DFT results

compound	space group	method	mean distance from the Ga site to its 12 nearest neighbours [Å]
Ti₅Ga₂	C2/m, no. 12	DFT (r2SCAN)	2.854
Ag₂CuGa₂	C2/m, no. 12	DFT (PBEsol)	2.786